* silicon, complex of an interstitial carbon atom and a substitutional indium atom, charge 0, spin 1/2, about Cs symmetry, nucleus: Si with 1 C at 1.83 Å, 3 Si at 2.33 to 2.48 Å and 1 In at 2.74 Å, 1.83 Å from the atom with the most spin: PBEsol on HSE06 geometries (remark: sensitive to the k-mesh; rough, as it's sensitive to the k-mesh; the isotropic part lacks core polarization) ²⁹Si isotropic hyperfine coupling constant 13.4 MHz, b(²⁹Si) (A∥ = a + 2b) 0.09 MHz
* 4H-silicon carbide (space group P6₃mc), complex of a silicon-site vacancy and a phosphorus substitutional on silicon, 4H polytype, charge -2, spin 1/2, on the hexagonal site of Si and the quasi-cubic site of Si, about C1 symmetry, nucleus: Si with 4 C at 1.83 to 1.91 Å, 1.83 Å from the atom with the most spin, the lower in isotropic coupling's size of 2 such: r2SCAN on HSE06 geometries (remark: the isotropic part lacks core polarization) ²⁹Si isotropic hyperfine coupling constant 29.2 MHz, b(²⁹Si) (A∥ = a + 2b) 0.55 MHz
* α-quartz SiO2 (space group P3221), B on Si's site next to Mg on Si's site, charge 0, spin 1/2, about C1 symmetry, nucleus: Si with 4 O at 1.56 to 1.64 Å, 4.0 Å from the atom with the most spin: DD-PBE0 on HSE06 geometries (remark: the isotropic part lacks core polarization) ²⁹Si isotropic hyperfine coupling constant -0.12 MHz, b(²⁹Si) (A∥ = a + 2b) -0.24 MHz
* sinoite (disilicon dinitride oxide), complex of an oxygen-site vacancy and a carbon substitutional on nitrogen, charge +2, spin 1/2, about C1 symmetry, nucleus: Si with 1 O at 1.62 Å and 3 N at 1.71 to 1.74 Å, 4.46 Å from the atom with the most spin: PBEsol on HSE06 geometries (remark: the isotropic part lacks core polarization) ²⁹Si isotropic hyperfine coupling constant -6.28 MHz, b(²⁹Si) (A∥ = a + 2b) -0.85 MHz